First-principles data

| formula | case | theory | remark | result |
|---|---|---|---|---|
| Si₂Ge≡Ge• centre near the SiO2/relaxed Si0.25Ge0.75(001) interface | 1.4 Å into the Si0.25Ge0.75 from interface 1, total charge 0, reaction: Ge• + H2O → Ge-OH + H | LC-ωPBE | one path at one site in one model; the released atom ends up bonded, not free; not checked against measurements | relative energy of the initial state (zero: separated neutral dangling bond and H2O gas molecule) 0.11 eV; transition-state energy relative to the isolated neutral dangling bond and gas-phase H2O 1.77 eV; relative energy of the final state (zero: separated neutral dangling bond and H2O gas molecule) 0.63 eV |
| C DB (C3≡C•, central C on a top-layer Si site) near the SiO2/4H-SiC interface (polar faces, model 4) | 0.9 Å into the 4H-SiC from interface 1, the Si face, (0001), of 4H-SiC against SiO2, total charge 0, reaction: C• + H2O → C-OH + H | LC-ωPBE | one path at one site in one model; not checked against measurements | relative energy of the initial state (zero: separated neutral dangling bond and H2O gas molecule) 0.18 eV; transition-state energy relative to the isolated neutral dangling bond and gas-phase H2O 2.72 eV; relative energy of the final state (zero: separated neutral dangling bond and H2O gas molecule) 1.57 eV |
| Ga dangling bond with two As and one O back-bond near the Al2O3/cation-terminated In0.5Ga0.5As(001) interface | 0.5 Å into the In0.5Ga0.5As from interface 1, the upper cation-terminated (001) face of In0.5Ga0.5As against Al2O3, total charge 0, reaction: Ga• + H2O → Ga-OH + H | HISS | one path at one site in one model; the dangling bond's spin starts on another atom; the released atom ends up bonded, not free; the reactants have a lower arrangement; not checked against measurements | relative energy of the initial state (zero: separated neutral dangling bond and H2O gas molecule) -0.42 eV |
| Si dangling bond (three O back bonds) near the SiO2/Si(001) interface (model 2) | 2.6 Å into the amorphous SiO2 from interface 1, total charge 0, reaction: Si• + H2O → Si-OH + H | RPBE | one path at one site in one model; not checked against measurements | relative energy of the initial state (zero: separated neutral dangling bond and H2O gas molecule) 0.32 eV; transition-state energy relative to the isolated neutral dangling bond and gas-phase H2O 1.39 eV; relative energy of the final state (zero: separated neutral dangling bond and H2O gas molecule) 0.28 eV |
| Si dangling bond (Si₂Ge back-bonds) near the interface of SiO2 with Si0.5Ge0.5(001) strained to the Si lattice | 0.8 Å into the Si0.5Ge0.5 from interface 2, total charge 0, reaction: Si• + H2O → Si-OH + H | r²SCAN+rVV10 | one path at one site in one model; the released atom ends up bonded, not free; not checked against measurements | relative energy of the initial state (zero: separated neutral dangling bond and H2O gas molecule) -0.13 eV; transition-state energy relative to the isolated neutral dangling bond and gas-phase H2O 0.91 eV; relative energy of the final state (zero: separated neutral dangling bond and H2O gas molecule) -0.73 eV |
| a Si dangling bond (backed by three N) near the interface of Si3N4 on the polar faces of GaN | 1.0 Å into the amorphous Si3N4 from interface 2, the N face, (000-1), of GaN against Si3N4, total charge 0, reaction: Si• + H2O → Si-OH + H | RPBE | one path at one site in one model; the released atom ends up bonded, not free; not checked against measurements | relative energy of the initial state (zero: separated neutral dangling bond and H2O gas molecule) 1.36 eV |
| SiO2 on Si0.75Ge0.25(001) strained to Si | Si dangling bond (backed by two Si and one Ge, a model of the Pb1 centre) near the interface, 1.0 Å into the Si0.75Ge0.25 from interface 1, total charge 0, reaction: Si• + H2O → Si-OH + H | HSE | one path at one site in one model; the released atom ends up bonded, not free; not checked against measurements | relative energy of the initial state (zero: separated neutral dangling bond and H2O gas molecule) -0.12 eV; transition-state energy relative to the isolated neutral dangling bond and gas-phase H2O 1.90 eV; relative energy of the final state (zero: separated neutral dangling bond and H2O gas molecule) -0.04 eV |
| a Si dangling bond (backed by two Ge and one Si) near the interface of HfO2/SiO2 on Si0.75Ge0.25(001) strained to Si | 0.6 Å into the Si0.75Ge0.25 from interface 4, the lower (001) face of Si0.75Ge0.25 against SiO2, total charge 0, reaction: Si• + H2O → Si-OH + H | RPBE | one path at one site in one model; the released atom ends up bonded, not free; may include a change elsewhere in the stack; not checked against measurements | relative energy of the initial state (zero: separated neutral dangling bond and H2O gas molecule) 0.62 eV; transition-state energy relative to the isolated neutral dangling bond and gas-phase H2O 1.81 eV; relative energy of the final state (zero: separated neutral dangling bond and H2O gas molecule) 0.75 eV |
| near-interface Si dangling bond (back bonds: 2 Si, 1 O) in a HfO2/SiO2/Si(001) stack | 0.5 Å into the Si from interface 4, the lower (001) face of Si against SiO2, total charge 0, reaction: Si• + H2O → Si-OH + H | HISS | one path at one site in one model; the molecule starts bonded to another atom; the released atom ends up bonded, not free; not checked against measurements | relative energy of the initial state (zero: separated neutral dangling bond and H2O gas molecule) -1.27 eV |
| a Ge dangling bond (backed by two O and one Ge) near the interface of GeO2 on Ge(001) (model 2) | 1.1 Å into the amorphous GeO2 from interface 1, total charge 0, reaction: Ge• + H2O → Ge-OH + H | r²SCAN+rVV10 | one path at one site in one model; the released atom ends up bonded, not free; an end point may not be fully relaxed; the path dips below its start; not checked against measurements | relative energy of the initial state (zero: separated neutral dangling bond and H2O gas molecule) -0.37 eV |
| near-interface Si dangling bond with three C back-bonds at Al2O3/4H-SiC(0001) | 0.8 Å into the 4H-SiC from interface 1, the Si face, (0001), of 4H-SiC against Al2O3, total charge 0, reaction: Si• + H2O → Si-OH + H | RPBE | one path at one site in one model; an end point may not be fully relaxed; not checked against measurements | relative energy of the initial state (zero: separated neutral dangling bond and H2O gas molecule) 0.54 eV |
| near-interface Si dangling bond (back bonds: 2 N, 1 O) in Si2N2O on Si(001) | 3.5 Å into the amorphous Si2N2O from interface 1, total charge 0, reaction: Si• + H2O → Si-OH + H | r²SCAN+rVV10 | one path at one site in one model; the released atom ends up bonded, not free; not checked against measurements | relative energy of the initial state (zero: separated neutral dangling bond and H2O gas molecule) -0.44 eV; transition-state energy relative to the isolated neutral dangling bond and gas-phase H2O 0.69 eV; relative energy of the final state (zero: separated neutral dangling bond and H2O gas molecule) -0.54 eV |